First-principles data

Q: What does r2SCAN give for a (101) film of FeAu4 (about 8 Å thick ({551} on the underlying cubic axes))?
A: The density of states within about 0.2 eV of the Fermi level is 0.459 states/eV per atom, the spin polarisation near the Fermi level is -32.37 % and the largest spin moment on one atom is 3.243 μB.

Task: estimate the HISS+SOC result for a (11-20) film of SrPtAs (about 11 Å thick (on the ordered crystal's own axes)).
Answer: density of states within about 0.2 eV of the Fermi level 0.275 states/eV per atom